crystal & space group & case & method & average distance from each atom to its closest neighbor [Å] & average of the 8 shortest interatomic distances from the Sc site [Å] \\
\hline
ScTaP2Cl2 & R-3m & on the lattice of GdTaP2Cl2 & PBE & 2.610 & 2.961 \\